Simulation summary

The (11$\bar{2}$0) face of RbLiHgF$_{6}$ in P312 (5.4 Å film) was studied in r²SCAN, where its ionization energy equals 8.18 eV.
The (100) face of CsCdAs in P4/nmm (13.8 Å film) was studied in r2SCAN+rVV10, where its ionization energy equals 2.95 eV.
The (110) face of wolframite-type nickel tungstate (3.5 Å film) was studied in r²SCAN (remark: not the ground state; doubtful: this method may have relaxed the cell to another structure than the given one), where its ionization energy equals 6.77 eV.
Within r2SCAN+rVV10, the (010) surface of Ga3Al2P4Sb in Imm2 (4.0 Å film) is found to have an ionization energy of 4.85 eV.
Within optPBE-vdW, the (10$\bar{1}$0) face of RbNiBr$_{3}$ (rubidium nickel tribromide) in P6$_{3}$/mmc (6.3 Å film) (remark: not the ground state) is found to have an ionization energy of 5.12 eV.
Within HSE06, the (11$\bar{2}$0) face of CsKZn$_{2}$As$_{2}$ in P$\bar{3}$m1 (8.4 Å film) is found to have an ionization energy of 3.82 eV.
Within optB86b-vdW, a free-standing 2D crystal of HfSn$_{2}$S$_{4}$Se$_{2}$ in C2/m (1 layer) is found to have an ionization energy of 6.11 eV.
Within PBEsol, the (010) face of ZrSSe in Pnma (3.8 Å film) is found to have an ionization energy of 5.97 eV.
The (010) surface of K2HOBr in P21/m (6.3 Å film) was studied in r2SCAN+D3(BJ)-ATM, where its ionization energy equals 4.75 eV.
Within LDA, the (010) face of HfSnO$_{4}$ in P2/c (11.5 Å film) is found to have an ionization energy of 7.34 eV.
A free-standing 2D crystal of Cu$_{2}$MoSe$_{4}$ in I$\bar{4}$2m (4 layers) was studied in optB86b-vdW, where its ionization energy equals 5.38 eV.
Within BLYP, the (010) face of Cs$_{2}$Cd$_{2}$SPo$_{2}$ in C2/m (9.4 Å film) is found to have an ionization energy of 4.04 eV.
Within TM, the (010) face of Cd$_{2}$HgSeTe$_{2}$ in Cmc2$_{1}$ (11.7 Å film) is found to have an ionization energy of 5.34 eV.
The (110) face of cubic aluminum arsenide (6.0 Å film) was studied in SCAN, where its ionization energy equals 5.59 eV. In the lab, AlAs (F-43m) shows an ionisation energy of 6 eV.
The (010) face of MgCdZnTe$_{3}$ in Imm2 (6.7 Å film) was studied in r²SCAN, where its ionization energy equals 5.56 eV.
Within r2SCAN+rVV10, the (11-20) surface of TiSi2C3 in P3m1 (7.8 Å film) is found to have an ionization energy of 4.73 eV.